Computed values

Calculations on NiAs-type chromium(II) selenide in P63/mmc with r²SCAN yield a ρλ along the worst axis of 45.5 ×10⁻¹⁶ Ω m² and a transport spin polarisation of 100 %.
Calculations on YbGa2 in P63/mmc with r²SCAN yield a ρλ along the worst axis of 76.1 ×10⁻¹⁶ Ω m².
With r²SCAN, we obtain for V5As3 in I4/mcm a ρλ along the worst axis of 36.5 ×10⁻¹⁶ Ω m².
With r²SCAN, we obtain for Fe2Ni8Sn in C2/m a ρλ along the worst axis of 13.0 ×10⁻¹⁶ Ω m² and a transport spin polarisation of 81 %.
Calculations on K5Cd3F12 in P-62m with r²SCAN yield a ρλ along the worst axis of 331 ×10⁻¹⁶ Ω m² and a transport spin polarisation of -100 %.
Calculations on CaCuP2 in Fmm2 with r²SCAN yield a ρλ along the worst axis of 71.1 ×10⁻¹⁶ Ω m².
Calculations on Y2Rh2Cu15 in R-3m with r²SCAN yield a ρλ along the worst axis of 18.0 ×10⁻¹⁶ Ω m².
With r²SCAN, we obtain for ZrTi2Ni2Pd2As4 in Pm a ρλ along the worst axis of 144 ×10⁻¹⁶ Ω m².
Calculations on Mg3In4Ga in I4/mmm with r²SCAN yield a ρλ along the worst axis of 15.3 ×10⁻¹⁶ Ω m².
With r²SCAN, we obtain for CrNi2Pd6 in Fmmm a ρλ along the worst axis of 9.66 ×10⁻¹⁶ Ω m² and a transport spin polarisation of -10 %.
Calculations on Y5Mg4Al in P4/mmm with r²SCAN yield a ρλ along the worst axis of 37.4 ×10⁻¹⁶ Ω m² and a transport spin polarisation of 5 %.
With r²SCAN, we obtain for In4Sn2Bi in R-3m a ρλ along the worst axis of 12.8 ×10⁻¹⁶ Ω m².